DFT results

PBEsol run on Σ53 (6-41)[11-2] symmetric tilt grain boundary in fcc Ir (remark: not checked against measurements) finished: work of separation (W_sep) = 4.95 J/m^2